Simulation summary

orthorhombic BiSbO2Te2 (#65); RPBE; density of states within about 0.2 eV of the Fermi energy 0.363 states/eV per atom
orthorhombic Ge3Si2C (#44), 5 GPa; revTPSS; density of states within about 0.2 eV of the Fermi energy 0.098 states/eV per atom